substitutional P at a top-layer Ni site of the Ni-terminated δ-Ni2Si(100) surface, c > a > b cell setting
functional: rev-vdW-DF2
remark: this method missed its lab check on pure metals; the clean slab may be magnetic; metastable, as the impurity lies lower away from the site
substitution energy (P taken from gaseous PH3 minus 3/2 H2, Ni returned to ferromagnetic solid Ni): -0.44 eV